Computed values

chlorine incorporated in place of oxygen in an amorphous oxide of In, Ga and Zn in the atomic ratio 5:1:6, at an O site originally bonded to Zn at 1.94 Å, Zn at 1.97 Å, Zn at 2.03 Å, In at 2.10 Å by r2SCAN meta-GGA (remark: a learned potential made the glass; not checked against measurements; one site in one model; includes a lasting rearrangement of the glass) => reaction energy for filling the oxygen vacancy with ½Cl₂ (charge state +2 → +1, Fermi level at the CBM, negative if favorable) -1.63 eV
chlorine incorporated in place of oxygen in an amorphous oxide of In, Ga and Zn in the atomic ratio 5:1:3, at an O site originally bonded to Zn at 2.10 Å, In at 2.10 Å, In at 2.12 Å, In at 2.33 Å by HSE06 (relaxed in HSE06) (remark: a learned potential made the glass; not checked against measurements; one site in one model; includes a lasting rearrangement of the glass) => reaction energy for filling the oxygen vacancy with ½Cl₂ (charge state 0 → +1, Fermi level at the CBM, negative if favorable) -2.02 eV, reaction energy for filling the oxygen vacancy with ½Cl₂ (charge state +2 → +1, Fermi level at the CBM, negative if favorable) -1.60 eV
Cl-doped amorphous In-Zn-O (one Cl_O, In:Zn = 1:3), at an O site originally bonded to Zn at 1.92 Å, Zn at 2.15 Å, In at 2.17 Å, In at 2.43 Å by HSE06 (relaxed in HSE06) (remark: a learned potential made the glass; not checked against measurements; one site in one model; includes a lasting rearrangement of the glass) => reaction energy for filling the oxygen vacancy with ½Cl₂ (charge state 0 → +1, Fermi level at the CBM, negative if favorable) -1.84 eV, reaction energy for filling the oxygen vacancy with ½Cl₂ (charge state +2 → +1, Fermi level at the CBM, negative if favorable) -1.75 eV
F on O's site in amorphous In-Ga oxide (In:Ga = 1:5), at an O site originally bonded to Ga at 1.84 Å, Ga at 1.87 Å, In at 2.09 Å by HSE06 (relaxed in HSE06) (remark: a learned potential made the glass; not checked against measurements; one site in one model; includes a lasting rearrangement of the glass) => reaction energy for filling the oxygen vacancy with ½F₂ (charge state 0 → +1, Fermi level at the CBM, negative if favorable) -4.52 eV